{"formula": "zinc-blende gallium monophosphide", "case": "complex of a silicon-for-gallium substitution and a gallium vacancy (Si(Ga)–V(Ga)), charge +1, spin 3/2, about Cs symmetry, nucleus: P with 3 Ga at 2.35 to 2.36 Å, with the most spin", "xc": "HSE06", "remark": "the ground state is unsure; the isotropic part lacks core polarization", "principal ³¹P hyperfine value (smallest in size) [MHz]": 33.3, "principal ³¹P hyperfine value (middle in size) [MHz]": 33.6, "principal ³¹P hyperfine value (largest in size) [MHz]": 255}